| Compound | Space group | System | Theory | Magnetic moment [μ_B/atom] |
|---|---|---|---|---|
| trigonal CsVMo2O8(10-10) slab | P-3m1 | 4.9 Å film | r²SCAN | 0.17 |
| tetragonal ScMnSi(100) slab | P4/nmm | 9.4 Å film | r²SCAN | 0.98 |
| Co3Pt4Ni | I4/mmm | (100) surface, 3.8 Å film | HISS | 1.24 |
| CoNi3Al3 | Imm2 | - | r²SCAN | 0.22 |
| FeCo3Ni8 | P-31m | (10-10) surface, 3.7 Å film | PBEsol+SOC | 1.19 |
| FePt4 | I4/m | (110) surface, 13.0 Å film | HSE | 1.08 |
| Fe4Co4PtNi | Amm2 | (010) surface, 3.6 Å film | GGA-PBEsol | 2.01 |
| orthorhombic Co4Ni3 | Immm | - | GGA-PBEsol | 1.22 |
| orthorhombic ErSeO3Cl | Pnma | - | HSE | 0.50 |
| RhNi4 | I4/m | (110) surface, 11.9 Å film | DFT-LDA | 0.66 |
| monoclinic Ni7Cu3(110) slab | C2/m | 10.1 Å film | DFT-LDA | 0.35 |
| tetragonal Mn2Pd12BiSb | I4/mmm | - | r²SCAN | 0.62 |